| Formula | Space group | System | Theory | Remark | Result |
|---|---|---|---|---|---|
| aluminum nitride (AlN) | #186 | 30° Shockley partial dislocation on the basal plane, Burgers vector 1/3⟨1-100⟩, line along ⟨11-20⟩, glide plane (0001), core structure: shuffle set, without the glide set's core column, dipole array with cores 14 Å apart | DFT (r2SCAN) | not checked against measurements | dislocation core energy per unit length (core radius rc = b), average of the Al and N cores 1.257 eV/Å; total energy per unit length of dislocation line, E_core + Eel + ESF, Al/N core average 1.738 eV/Å; elastic energy prefactor Kb²/(4π) of the dislocation line 0.226 eV/Å; dislocation excess volume per unit length (average of Al and N cores) 3.6 Å³/Å |
| Mo(110) (clean surface) | - | reaction [CH3O3S]* + Mo(CO)6 → [CH3O3S]Mo(CO)5* + CO at a full inhibitor layer of methanesulfonic acid (bound by MeSO3H → CH3SO3* + ½ H2; 5.9 per nm²), lateral cell area 1.54 nm², under 10 Pa of gas | transition-state theory on optB88-vdW//r²SCAN+rVV10 | not checked against measurements; with estimated vibrations | Arrhenius activation energy Ea with the adsorbed state as initial state, T = 250 °C 1.22 eV; base-10 logarithm of the unimolecular rate constant from the adsorbed state in s⁻¹ at 250 °C -2.8; log10 of the rate constant of the reverse reaction in s⁻¹ at 250 °C 5.2; log10 of the reaction probability at 250 °C -14.7 |